r2SCAN+D3(BJ)-ATM predicts that the neutral carbon self-interstitial (C_i) in Nb3CN2 in Amm2, orthorhombic (30-atom supercell, elemental reference states) (remark: doubtful: it includes the strain energy of another functional's geometry) has a defect formation energy of 2.79 eV.

DFT-PBE gives a neutral vacancy on the copper sublattice (V_Cu) (next to 8 Al and 2 Cu) in RhCu3Al8 intermetallic in C2, monoclinic (36-atom supercell, elemental reference states) a defect formation energy of 1.00 eV.

DFT-r2SCAN gives a neutral vacancy on the scandium sublattice (V_Sc) (site 1 of 2) in ordered YSc1.5In0.5N3 in C2/m, monoclinic (24-atom supercell, elemental reference states) a defect formation energy of 9.90 eV.

DFT-PBEsol predicts that a neutral tellurium-on-antimony antisite (Te_Sb) in GeSb2Te4 (GST-124) in R-3m, rhombohedral (28-atom supercell, elemental reference states) has a defect formation energy of 0.00 eV.

WC predicts that a neutral Te interstitial in SnGe2SeTe2 in P3m1 (24-atom cell, from the pure elements) (remark: doubtful: it includes the strain energy of another functional's geometry) has a defect formation energy of 3.19 eV.

DFT-PBEsol gives the neutral sulfur self-interstitial (S_i) in GaS (gallium monosulfide) in R-3m, rhombohedral (S-rich chemical potentials, 52 atoms per supercell, biaxial ε∥ = +2.4% in (0001)) (remark: doubtful: it includes the strain energy of another functional's geometry) a defect formation energy of 1.39 eV.

r2SCAN+rVV10 gives a neutral Pt vacancy (next to 6 Se) in Pt2SSe2Te in P3m1 (24-atom cell, from the pure elements) (remark: doubtful: it includes the strain energy of another functional's geometry) a defect formation energy of 2.95 eV.

DFT-PBEsol predicts that a neutral As vacancy (site 1 of 4) in In3As2Sb in P3m1 (36-atom cell, from the pure elements) has a defect formation energy of 2.33 eV.